DFT results

According to rev-vdW-DF2//r2SCAN+rVV10, Co(CO)3(NO) on Si(100)-(2×1) bearing an OH–H pair on every dimer in the same-side (non-alternating) arrangement along the row (molecularly adsorbed at 0.85 per nm²) (remark: not checked against measurements; at best metastable, as a reacted form is lower in r2SCAN+rVV10) has an electronic adsorption energy ΔE_ads, exothermic negative of -0.36 eV. At the HSE06+rVV10 on r2SCAN+rVV10 geometries level, one Al atom on free-standing monolayer h-BN with a single B vacancy whose 3 rim atoms are replaced by O (remark: not checked against measurements) shows a penetration barrier through the sheet from the landing site of 1.46 eV. According to r2SCAN+rVV10, the etch step *Al + *OH + HCl(g) → *Al-Cl + H2O(g) (HCl turning OH into H2O) on AlN(10-10) with all top-layer Al and N atoms singly terminated by OH and H, respectively (supercell cross-section 0.93 nm²) (remark: the surface is metastable, as it has a lower form) has a product Al-Cl bond length (new bond) of 2.16 angstrom. According to r2SCAN, an In atom (bonded to 5 O; 3.98 Å from the defect) at an O vacancy (charge 0; the missing O was bonded to 2 In, 1 Ga and 1 Zn; nearest metals In at 1.5 Å, In at 1.7 Å, Ga at 2.3 Å, Zn at 2.9 Å and Ga at 3.4 Å) in a-InGaZnO (In:Ga:Zn = 3:1:2) (remark: such values missed their lab check, which had only other elements; a learned potential made the glass; includes a lasting rearrangement of the glass) has a ¹¹⁵In nuclear quadrupole coupling constant (C_Q) of -227 MHz and a quadrupolar asymmetry parameter η_Q of 0.14. According to rev-vdW-DF2 on r2SCAN+rVV10 geometries, one Mn atom on free-standing pristine monolayer 1T-TiS2 (remark: the same calculation in r2SCAN+rVV10 missed its lab check) has a binding energy at the global-minimum site with respect to the free atom, positive if bound of 3.48 eV and a relative energy of the permeation transition state (reference: isolated atom) of -1.50 eV. At the r2SCAN level, an O atom (bonded to 3 In; 3.74 Å from the defect) at interstitial H (charge -1; as a hydroxyl; nearest metals Ga at 2.5 Å, In at 2.6 Å, In at 2.7 Å, Ga at 2.8 Å and In at 3.1 Å) in a-InGaZnO (In:Ga:Zn = 4:1:1) (remark: such values missed their lab check; a learned potential made the glass; metals trap two of the electrons, and in HSE06 such forms are almost never as stable as charge +1; includes a lasting rearrangement of the glass) shows an oxygen-17 quadrupolar coupling C_Q of 6.24 MHz and a quadrupolar asymmetry parameter η_Q of 0.74. According to r2SCAN, a pair made of a Mg substitutional on Si and a B substitutional on Si in α-quartz silica (charge -1, C1 symmetry, local vibrational mode: the highest of 4) (remark: its lab check passed, but had no case like this) has a harmonic vibrational frequency shift on substituting ¹⁰B for the defect's ¹¹B of 38.4 cm^-1 and a harmonic wavenumber shift Δν for ¹⁸O-for-¹⁶O substitution at one oxygen atom 1.36 Å from the defect's boron of -13.3 cm^-1. At the transition-state theory with Eckart tunneling on ωB97M-V//ωB97X-D3(BJ) level, the gas-phase silylation RhCp(CO)2 + SiH4 → Rh(SiH3)(CO)2 + CpH (remark: not checked against measurements; a lower saddle may exist) shows a log10 P_rxn (per collision, T = 100 °C, high-pressure limit) of -23.4, a log10 P_rxn (per collision, T = 200 °C, high-pressure limit) of -19.4, a log10 P_rxn (per collision, T = 300 °C, high-pressure limit) of -16.7 and a log10 P_rxn (per collision, T = 400 °C, high-pressure limit) of -14.8. According to PBEsol + Boltzmann transport with a constant relaxation time, Pu2C3-type yttrium sesquicarbide (r²SCAN geometry) (remark: the same calculation in r2SCAN missed its lab check on Hall coefficients for a constant mean free path) has a low-field ordinary Hall constant at 295 K (positive if hole-like) of 20.6 ×10⁻¹⁰ m³/C. At the DD-r2SCAN level, an interstitial H atom in A-lanthanum oxide (net magnetization 0 μB (q = +1), 1 μB (q = 0)) (remark: one charge is never the lowest (negative U); the host also self-traps holes; such values missed their lab check) shows a vertical optical emission energy, defect to valence band, charge 0 before capture of 4.24 eV. According to r2SCAN+rVV10, chlorine-modified NiSi(010) (initially bare, 10.6 adsorbed Cl/nm², Pnma indexing with b as the smallest lattice constant) (1.13 nm^2 surface supercell) (remark: a rebuilt layer, which a real surface needn't reach; the starting surface has a lower form) has a vacuum level relative to the Fermi level of 5.38 eV and a shift in work function (ΔΦ) caused by the surface modification of 0.60 eV. According to scalar-relativistic r2SCAN, an isolated pair of neutral Co and In atoms (lowest electronic state found, head-on collision, by centre-of-mass energy) (remark: not checked against measurements) has a closest-approach distance at 300 eV of 0.845 angstrom, a closest-approach distance at 1000 eV of 0.613 angstrom and a closest-approach distance at 3000 eV of 0.4407 angstrom. According to PBEsol ΔSCF on HSE06 geometries, an O atom (bonded to 1 Al at 1.86 Å and 2 Zr at 2.05 to 2.13 Å; 2.9 Å from the defect's centre; 1.6 Å into the amorphous ZrO2 from the interface) at an O vacancy (charge +1; spin moment 1 μB; 3.1 Å into the amorphous ZrO2 from the interface) in a stack of amorphous ZrO2 film on amorphous Al2O3 (remark: atoms' shifts narrowly missed their lab check; one small model of the interface; includes a wider rearrangement of the stack) has an initial-state term of ΔE_B(O 1s) relative to the same atom in the defect-free model of 0.55 eV and a final-state (screening) contribution to the O 1s binding energy shift relative to the same atom in the defect-free structure of -0.03 eV. According to RPBE//rev-vdW-DF2, monoclinic aluminum bromide (P21/c) (remark: not checked against measurements) has a harmonic formation free energy at 200 °C relative to solid Al and gaseous Br2 at 1 bar of -0.829 eV/atom, a harmonic formation free energy at 300 °C relative to solid Al and gaseous Br2 at 1 bar of -0.775 eV/atom and a harmonic formation free energy at 400 °C relative to solid Al and gaseous Br2 at 1 bar of -0.722 eV/atom. According to r2SCAN-D4//PBE0-D3(BJ), the gas-phase reaction CoCl2(NH2Me) → CoCl2 + MeNH2 (remark: this method missed its lab check) has a BDE at 298 K of 117.6 kJ/mol. At the LDA on r2SCAN+rVV10 geometries level, the 180° domain wall on (010) in polar orthorhombic (Pca21) Zr0.875Ti0.125O2 (with the tetragonal pattern kept and the polar layers in register, one random arrangement of 216 sites) (remark: not checked against measurements; the walls aren't all flat) shows a γ_DW of 254 mJ/m². At the r2SCAN+rVV10 level, the reaction Si-C + NH3 → Si-NH2 + H-C of one molecule with one Si-C bond in Si28B24N54C8H10 model of amorphous SiBCN with 8 at.% hydrogen (product configuration for scission of one 1.81 Å bond selected as typical, originally with 2 N and 2 C on the attacked Si and 2 B and 2 Si on the outgoing C, whose other bonds lay at 81°, 104° and 132° to it) (remark: the glass is a bond-switching model; other bonds change too; the attacked bond doesn't fully break) shows a Si–C distance for the scissile bond (attacked to departing atom) of 2.02 angstrom, a Si–N_mol distance at the attacked Si of 1.82 angstrom, a N–H distance (N from the molecule, H the transferred atom) of 2.20 angstrom and a r(leaving C···transferred H) of 1.11 angstrom. At the ωB97M-V without VV10//ωB97X-D3(BJ) level, gaseous MgCl(OiPr) (name: chloro(isopropoxo)magnesium) (remark: not checked against measurements) shows an isotropic static electronic polarizability of 11.6 Å^3. At the r2SCAN+rVV10 on r2SCAN geometries level, the recoil ejection of O from the surface of initially bare TiN(100), then modified (N replaced by 2 O: 1.4 per nm²) (O knocked outward at 0° to the surface normal, no atom higher, 1 O-Ti bond to the substrate, 0.71 nm² supercell at 0 K) (remark: not checked against measurements) shows an energy to remove a neutral O atom to infinity without relaxation of 7.53 eV. According to r2SCAN+rVV10, a free-standing (011) film of 7 cation layers cut from antipolar orthorhombic (Pbca) ZrO2 (indexed on a 10.1 × 5.3 × 5.1 Å cell, bare) (remark: not checked against measurements; the k-mesh can miss a band edge) has an ionisation energy (mean of both faces) of 6.67 eV, an electron affinity averaged over both surfaces of 2.50 eV and a computed band gap (counting any surface states) of 4.17 eV. At the LAK on r2SCAN geometries level, an O atom (bonded to 1 In, 1 Ga and 1 Zn at 1.80 to 2.17 Å) in amorphous InGaZnO4 of low density (5.53 g/cm³) (defect-free, quenched sample 1) (remark: such values missed their lab check; a learned potential made the glass) shows an oxygen-17 quadrupolar coupling C_Q of 5.10 MHz. According to r2SCAN+rVV10, the band of the antisymmetric Si-N stretch of N bonded to Hf and two Si (3 modes per cell) at the reacting site after the step HfCl4 → HfCl3* + Cl* on bare (0001) surface of β-Si3N4 (supercell cross-section 1.5 nm²) (remark: such values missed their lab check in r2SCAN+rVV10; the product may have lower forms) has an intensity-weighted band center in the harmonic approximation of 969 cm^-1. At the rev-vdW-DF2 level, an ordered monolayer of the phosphonic acid C10H6F17O3P (R-PO(OH)2 → RPO3H* + ½ H2, R = 1H,1H,2H,2H-perfluorodecyl) on adsorbate-free Ta(110) surface (3.26 molecules/nm², 1 per cell) (remark: this kind of calculation missed its lab check) shows a d_SAM (top uncoated-surface atom to top adsorbate atom, excl. H) of 14.6 angstrom. At the harmonic transition-state theory on r2SCAN+rVV10//rev-vdW-DF2 level, the reaction Rh(CH2CHCH2)2(CH2CHCH)* → Rh(CH2CHCH2)2* + CH2CHCH* on Rh(111) (remark: the same calculation in rev-vdW-DF2 missed its lab check on barriers; the saddle has no imaginary mode on a rigid slab; the slab's lower magnetic state isn't used) shows a 200 °C forward rate constant, log10(k/s⁻¹) of 11.6, a 300 °C forward rate constant, log10(k/s⁻¹) of 11.9, a 400 °C forward rate constant, log10(k/s⁻¹) of 12.1 and a log10 of the reverse rate coefficient in s⁻¹ per surface site at 300 °C, for unit coverages of the reacting species of 9.4. According to ωB97M-V/C-PCM//B3LYP-D4, wet-chemical Si-H bond oxidation by aqueous H2O2 in a Si(GeH3)(SiH3)2-H cluster representing SiGe (one-step oxidation pathway at c_etchant = 1 M, model with 3 additional explicit H₂O) (remark: this method missed its lab check) has a relative Gibbs energy of the pre-reactive complex (25 °C, separated reactants as zero) of 41.2 kJ/mol and a ΔG of the product complex vs. separated reactants (25 °C) of -375.1 kJ/mol. According to r2SCAN+rVV10, CaTiO3 perovskite (film orientation: (001), biaxial strain: -3%, SG: Pm) (remark: not checked against measurements) has a ΔE_strain relative to the unstrained structure of 112.0 meV per formula unit and an avg. in-plane stress (tensile +, compressive −) of -10.8 GPa. According to transition-state theory on HSE06-D3(BJ)//r2SCAN+rVV10, the reaction O-H* + Ru(tmm)(CO)3 → O-Ru(CO)3(tmm·H)* (Ru(tmm)(CO)3 = tricarbonyl(trimethylenemethane)ruthenium) at a full inhibitor layer of aniline (bound by aniline + OH* → C6H6N* + H2O; 4.2 per nm²), less one molecule per cell, on amorphous HfO2 with 6.7 OH per 100 Å² of surface (A = 1.19 nm², P = 10 Pa) (remark: not checked against measurements; one patch of a glass that a learned potential made; with estimated vibrations) has a log10 of the surface reaction rate constant relative to the adsorbed state, k in s⁻¹, T = 250 °C of -18.0. According to LC-ωPBE-D3(BJ)/SMD//B3LYP-D4, P–O bond cleavage in PO(OH)2-OSi(OH)3 (a cluster model of phosphosilicate glass) by H3PO4 in aqueous solution (3 further explicit waters, etchant at 1 mol/L, an alternative to the lowest path found, dissociative path) (remark: this method missed its lab check; rough, as a constrained structure stands in for a saddle) has a free energy of activation ΔG_act (25 °C, max. rise from reactants or any prior minimum) of 173.1 kJ/mol. At the r2SCAN+rVV10 level, the reaction Mo(CO)6 → Mo(CO)5* + CO* on bare Pt(111) (1.07 nm² cell) (remark: this method missed its lab check on barriers; its electronic state is in doubt) shows a ΔE‡ relative to the separated reactants of -2.89 eV. At the r2SCAN+rVV10 level, the etch step *WO + *F → WOF(g) (the W is an adatom, and takes F from the terrace) on W(110) with 0.9 F per nm² on its terrace (1.13 nm² cell) shows a ZPE correction to the activation energy of -0.02 eV. According to CCSD(T)//ωB97X-D3(BJ), the O⁻ + WCl2⁺ ion-pair channel of gas-phase WOCl2 under electron impact (remark: not checked against measurements; some of this molecule's thresholds have a large triples correction; a ground state's spin is unsure) has a reaction threshold energy from thermochemistry at 0 K of 14.30 eV. According to r2SCAN-D4//ωB97X-D3(BJ), the gas-phase dissociative electron attachment e⁻ + SeH(NMe2) → SeH⁻ + NMe2 (remark: not checked against measurements) has a reaction threshold energy from thermochemistry at 0 K of -0.30 eV.